First-principles data

| compound | symmetry | system | theory | remark | result |
|---|---|---|---|---|---|
| orthorhombic CaInPt | Pnma | r2SCAN structure, axes b < a < c | PBEsol | - | ballistic conductance per unit area across the (111) plane 0.512 ×10¹⁵ S/m² |
| hexagonal IrLi | P-6m2 | - | LAK | not checked against measurements | ballistic conductance per unit area across the (0001) plane 0.0728 ×10¹⁵ S/m²; ballistic conductance per unit area across the (10-10) plane 1.14 ×10¹⁵ S/m²; ballistic conductance per unit area across the (11-20) plane 1.19 ×10¹⁵ S/m²; ballistic conductance per unit area across the (10-11) plane 1.01 ×10¹⁵ S/m²; mean ballistic G/A, averaged over all planes 0.920 ×10¹⁵ S/m² |
| tetragonal Ba5Sn3 | I4/mcm | r2SCAN structure | HSE06 | its Fermi surface is small, so slight doping could change this greatly | ballistic conductance per unit area across the (001) plane 0.0138 ×10¹⁵ S/m²; ballistic conductance per unit area across the (100) plane 0.0271 ×10¹⁵ S/m²; ballistic conductance per unit area across the (110) plane 0.0281 ×10¹⁵ S/m²; ballistic conductance per unit area across the (101) plane 0.0257 ×10¹⁵ S/m²; ballistic conductance per unit area across the (111) plane 0.0272 ×10¹⁵ S/m² |
| cubic LuNi4Sn | F-43m | r2SCAN structure | r²SCAN | - | ballistic conductance per unit area across the (001) plane 0.455 ×10¹⁵ S/m²; ballistic conductance per unit area across the (110) plane 0.481 ×10¹⁵ S/m²; ballistic conductance per unit area across the (111) plane 0.489 ×10¹⁵ S/m² |